DFT results

Q: What does PBEsol+DMFT give for Se substituting for N in CrMo2CN2 (P-6m2) (1 in 8)?
A: The largest local d moment surviving at long times in the paramagnet is 3.821 μ_B and the max. instantaneous d moment is 3.998 μ_B.

Task: estimate the r²SCAN result for the (100) surface of Ti2NbC2N (I4mm) (9.2 Å film).
Answer: mean distance to the closest neighbouring atom 2.081 Å, slab thickness between the outermost nuclei 7.697 Å and min. internuclear distance 1.999 Å

Q: What does HSE06 give for the Al3CrLa3Ge2(10-10) surface (P-62m) (6.2 Å thick) (remark: doubtful: it includes the strain energy of another functional's geometry)?
A: The surface energy σ is 1.1 J m⁻².

Task: estimate the LDA result for Ni2YLa2B2N3 (I4/mmm).
Answer: density of states within about 0.2 eV of the Fermi energy 0.450 states/eV per atom

Q: What does GGA-PBEsol give for a (001) slab of InPtSr (film thickness ~14 Å, plane indexed on the ordered lattice, Cu replacing the outermost Pt atoms)?
A: The WF is 3.4 eV.

Q: What does r2SCAN+SOC give for the Zn4Sr2Ba(100) surface (Immm) (6.6 Å thick) (remark: doubtful: it includes the strain energy of another functional's geometry)?
A: The surface energy σ is 0.6 J m⁻².

Task: estimate the BEEF-vdW result for a neutral tin self-interstitial in SnTiZrS6 (P3m1) (simulation box of 36 atoms) (remark: doubtful: the moment doesn't fit the electron count, so bands are partly filled on this k-mesh).
Answer: net spin magnetization integrated over the cell 0.663 μ_B and largest local spin magnetic moment μ_spin 0.078 μ_B

Task: estimate the HSE06 result for the neutral nitrogen vacancy (next to 2 Hf, 1 Ti and 3 Zr) in TiZr4HfN6 (Pm) (24-site supercell, all Δμ = 0 relative to the elemental phases) (remark: doubtful: it includes the strain energy of another functional's geometry).
Answer: formation energy 3.2 eV